{"formula": "TiAsCl", "case": "neutral Cl vacancy in a sheet, 36-atom cell", "xc": "DFT-LDA", "remark": "doubtful", "net spin moment of the cell [μB]": 0.004, "largest spin moment on one atom [μB]": 0.001}
{"formula": "orthorhombic SiO2", "sg": "Ima2, no. 46", "case": "N_{O} (site 3 of 3), 6.25% N", "xc": "DFT (PBEsol)", "net spin moment of the cell [μB]": 1, "largest spin moment on one atom [μB]": 0.526}
{"formula": "monoclinic BaScO2I", "sg": "C2/c, no. 15", "case": "Se_{I}, 1 in 6", "xc": "DFT (PBEsol)", "net spin moment of the cell [μB]": 1}
{"formula": "orthorhombic CdHgS2", "sg": "Pmm2, no. 25", "case": "As_{S} (site 2 of 6), 8.33% As", "xc": "DFT (PBE)", "remark": "doubtful", "net spin moment of the cell [μB]": 0.334, "largest spin moment on one atom [μB]": 0.084}
{"formula": "trigonal Ga4Te2SeS", "sg": "P3m1, no. 156", "case": "Sb_{S}, 1 in 4", "xc": "r2SCAN+D4", "remark": "doubtful", "net spin moment of the cell [μB]": 0.201, "largest spin moment on one atom [μB]": 0.036}
{"formula": "monoclinic GeSi2N4", "sg": "Pm, no. 6", "case": "C_{N} (site 2 of 8), 6.25% C", "xc": "r2SCAN meta-GGA", "net spin moment of the cell [μB]": 1, "largest spin moment on one atom [μB]": 0.401}
{"formula": "tetragonal Zr2HfGeO8", "sg": "I-4, no. 82", "case": "N_{O} (3-fold site), 1 in 16", "xc": "revTPSS", "net spin moment of the cell [μB]": 1, "largest spin moment on one atom [μB]": 0.509}
{"formula": "orthorhombic MgZnO2", "sg": "Pmn2_1, no. 31", "case": "Cu_{Zn}, 1 in 8", "xc": "vdW-DF-C09", "net spin moment of the cell [μB]": 1, "largest spin moment on one atom [μB]": 0.569}
{"formula": "trigonal InGa3S4", "sg": "P3m1, no. 156", "case": "P_{S} (site 2 of 4), 1 in 16", "xc": "r2SCAN+rVV10", "net spin moment of the cell [μB]": 0.976, "largest spin moment on one atom [μB]": 0.181}
{"formula": "tetragonal gamma-LiAlO2", "case": "neutral Va_{Al}, 32-atom cell", "xc": "DFT (PBEsol)", "net spin moment of the cell [μB]": 3, "largest spin moment on one atom [μB]": 0.516}
{"formula": "orthorhombic Al4PAs2Sb", "sg": "Pmm2, no. 25", "case": "Se_{P}, 1 in 4", "xc": "revPBE", "remark": "doubtful", "net spin moment of the cell [μB]": 0.236, "largest spin moment on one atom [μB]": 0.005}
{"formula": "MgZn5O6", "sg": "P3m1", "case": "neutral Zn vacancy (site 5 of 5), 36-atom cell", "xc": "r2SCAN meta-GGA", "remark": "doubtful: the moment doesn't fit the electron count, so bands are partly filled on this k-mesh", "net spin moment of the cell [μB]": 1.749, "largest spin moment on one atom [μB]": 0.350}
{"formula": "cubic RbAu", "sg": "Pm-3m, no. 221", "case": "Pt_{Au}, 25% Pt", "xc": "DFT (PBE)", "remark": "doubtful: the moment doesn't fit the electron count, so bands are partly filled on this k-mesh", "net spin moment of the cell [μB]": 0.594, "largest spin moment on one atom [μB]": 0.526}
{"formula": "orthorhombic Si6CGe5", "sg": "Pmm2, no. 25", "case": "B_{Si} (site 2 of 4), 1 in 12", "xc": "DFT (PBE)", "remark": "doubtful", "net spin moment of the cell [μB]": 0.110, "largest spin moment on one atom [μB]": 0.015}
{"formula": "monoclinic H12CrN4Cl2I", "sg": "C2/m, no. 12", "case": "neutral I_{Cl}, 40-atom cell", "xc": "r2SCAN meta-GGA", "net spin moment of the cell [μB]": 6, "largest spin moment on one atom [μB]": 2.954}
{"formula": "NaBiTi2O6", "sg": "R3", "case": "Nb substituting for Ti (6-fold site), 25% Nb", "xc": "DFT (PBEsol)", "remark": "doubtful", "net spin moment of the cell [μB]": 0.261, "largest spin moment on one atom [μB]": 0.059}